Computed values

Within r2SCAN+rVV10, BaAuBi (P-6m2) is found to have an E_f of -0.89 eV/atom.

Within r2SCAN+rVV10, Mg3W4Mo4B8 (I-4m2) is found to have a density of 9.42 g/cc, an energy relative to competing phases of 32 meV per atom, a cohesive energy of 6.34 eV/atom and a DOS at the Fermi level of 0.29 per eV per atom.